triclinic Hf3TaO7N (P1) by G0W0 from r2SCAN => minimum direct G0W0 band gap (r2SCAN starting point) 4.94 eV, offset of the smallest direct gap above the band gap in G0W0 starting from r2SCAN 0.23 eV